Computed values

Q: What does RPBE//r²SCAN+rVV10 give for the reaction NH3(g) → NH2* + H* (dissociative adsorption) at two neighbouring atoms of a step's edge (bare Si and bare Si) on otherwise H-covered Si(001)-2×1 with unrebonded SB steps (4.73 nm² cell) (remark: r2SCAN+rVV10 missed its lab check on barriers; a spin crossing wasn't calculated)?
A: The activation barrier (from the adsorbed state) is 0.44 eV, the transition-state energy (relative to the separated reactants) is -0.53 eV and the reverse barrier is 1.39 eV.

Q: What does HSE06-D3(BJ)//r²SCAN+rVV10 give for the reaction Hf(NEtMe)4 → Hf(NEtMe)3* + NEtMe* (dissociative adsorption) on bare α-quartz SiO2(0001), closed by siloxane bridges (1.44 nm² cell) (remark: r2SCAN+rVV10 missed its lab check on barriers; may be largely strain)?
A: The activation barrier (from the adsorbed state) is 3.20 eV, the transition-state energy (relative to the separated reactants) is 2.27 eV, the reverse barrier is 0.04 eV and the overall barrier (largest rise from any state to a later one) is 3.20 eV.